Within Boltzmann equation in the hybrid HSE06, GdBiV2O8 (I-4m2) (remark: without scattering by spins) is found to have a κ_lat anisotropy (most conductive over least conductive direction) at room temperature in HSE06 of 1.6, a phonon thermal conductivity κ_ph at room temperature in the direction of poorest heat conduction, calculated with HSE06 of 2.01 W/m·K and an average κ_L at room temperature (HSE06, BTE) of 2.41 W/m·K.